Computed values

formula; space group; case; method; remark; result
Ta2MoSe4Te2; No. 156; -; v2-sregTM; -; DOS within ~0.4 eV of EF 0.595 states/eV per atom
TiCoAgAl; No. 99; Al_Ag^{0}, 32-atom simulation cell; DFT-r2SCAN; -; "DOS within ~0.4 eV of EF 0.596 states/eV per atom; spin polarization near the Fermi level 33.42 %; total spin moment ms of the cell 8.565 Bohr magnetons; largest atomic spin magnetic moment 0.956 Bohr magnetons"
Ge2N2O; No. 8; Ti_Ge, on 1 of 12 sublattice sites; DFT-PBEsol; doubtful: it relaxed to a cell whose proportions differ from the given one's by over 8%; "calculated widest gap in the density of states around EF 2.925 eV; calculated electronic gap between occupied and empty levels 2.925 eV"
Ca2Pt6Si3; P31m; neutral Ca vacancy, 33-atom cell, from the pure elements; r2SCAN+SOC; -; defect formation energy 3.92 eV
Mg4P6N12S; No. 217; Ag_Mg, doped with 12.5% silver; DD-RSH-CAM; -; "total spin moment ms of the cell 1 Bohr magnetons; largest atomic spin magnetic moment 0.285 Bohr magnetons"
Zr2Ru3NiSiGe2; No. 6; -; DFT-r2SCAN; doubtful: the cell and its end members may not have kept one structure; formation energy referenced to the Amm2 phases of Zr2Ru3NiSi3 and Zr2Ru3NiGe3 5.481 meV atom⁻¹
BaGaAlTe4; No. 125; -; r2SCAN+D4; doubtful: it includes the strain energy of another functional's geometry; ΔHf -1.00 eV atom⁻¹
CoNi2Sn4; C2/m; (110) surface, 3.8 Å film; HSE03; -; "DOS within ~0.2 eV of EF 0.395 states/eV per atom; spin polarization near the Fermi level -10.72 %; largest atomic spin magnetic moment 2.027 Bohr magnetons"